DFT results

PET-MAD-S 1.6 (machine-learned potential) gives AlZn2AgSeS3 (Cm) an isotropic aggregate VS of 2.377 km/s and an elastic-constant Debye temperature TD of 287.1 K. PBEsol predicts that Ba2SiS4 (Ama2) has an isotropic aggregate VS of 2.017 km/s and an elastic-constant Debye temperature TD of 222.7 K. HSE06 predicts that Al2Ga4As5Sb (P3m1) has an isotropic aggregate VS of 2.982 km/s and an elastic-constant Debye temperature TD of 341.6 K. PBEsol gives In2Sc2YN5 (C2/m) an isotropic aggregate VS of 4.122 km/s and an elastic-constant Debye temperature TD of 589.4 K. PBEsol predicts that Zn2CdMg2Se5 (Imm2) has an isotropic aggregate VS of 2.032 km/s and an elastic-constant Debye temperature TD of 232.6 K. PET-OMAD-S (machine-learned potential) predicts that Al3Pd6Nb2Ta (Cmmm) has an isotropic aggregate VS of 2.579 km/s and an elastic-constant Debye temperature TD of 350.4 K. PBEsol0 predicts that Bi2AgCuO4 (C2/m) has an isotropic aggregate VS of 1.592 km/s and an elastic-constant Debye temperature TD of 206.6 K. PBEsol gives TaScN2O (Ima2) an isotropic aggregate VS of 3.778 km/s and an elastic-constant Debye temperature TD of 556.7 K. Stillinger-Weber (force field) predicts that Hg4STe2Se (Cm) has an isotropic aggregate VS of 1.375 km/s and an elastic-constant Debye temperature TD of 148.4 K. HISS predicts that BaSr3AsBiO (I4mm) has an isotropic aggregate VS of 2.315 km/s and an elastic-constant Debye temperature TD of 243.3 K. PBEsol predicts that AgCuCdGeSe3S (P1) has an isotropic aggregate VS of 1.888 km/s and an elastic-constant Debye temperature TD of 221.8 K. PBEsol gives PbSnAu2Na2O4 (C2) an isotropic aggregate VS of 1.340 km/s and an elastic-constant Debye temperature TD of 177.1 K. PBEsol gives AlKTe2 (C2) an isotropic aggregate VS of 0.925 km/s and an elastic-constant Debye temperature TD of 90.05 K. PET-OMAD-S (machine-learned potential) gives Cu4CaSrSi4 (Cmmm) an isotropic aggregate VS of 3.446 km/s and an elastic-constant Debye temperature TD of 447.9 K. PBEsol gives Al2InP2As (I-4m2) an isotropic aggregate VS of 3.234 km/s and an elastic-constant Debye temperature TD of 378.3 K. HSE06 gives GaB2P2Sb (P3m1) an isotropic aggregate VS of 4.378 km/s and an elastic-constant Debye temperature TD of 563.9 K. PBEsol gives Cu2V (Immm) an isotropic aggregate VS of 2.521 km/s and an elastic-constant Debye temperature TD of 371.5 K. r2SCAN predicts that Zn4S2SeTe (Cm) has an isotropic aggregate VS of 2.473 km/s and an elastic-constant Debye temperature TD of 291.3 K. PBEsol predicts that Ba4AsBr4Cl (Immm) has an isotropic aggregate VS of 1.634 km/s and an elastic-constant Debye temperature TD of 161.8 K. vdW-DF2 gives Nb2WMo (Pmmm) an isotropic aggregate VS of 2.509 km/s and an elastic-constant Debye temperature TD of 320.9 K. r2SCAN gives WTa (Cmmm) an isotropic aggregate VS of 2.068 km/s and an elastic-constant Debye temperature TD of 270.5 K. HSE06 gives LaSr2AgSe4 (P2/m) an isotropic aggregate VS of 2.059 km/s and an elastic-constant Debye temperature TD of 223.3 K. PBEsol gives V5NbHf2S12 (P1) an isotropic aggregate VS of 2.876 km/s and an elastic-constant Debye temperature TD of 357.4 K. PBEsol predicts that AlGaInSb3 (Cmc21) has an isotropic aggregate VS of 2.226 km/s and an elastic-constant Debye temperature TD of 235.8 K.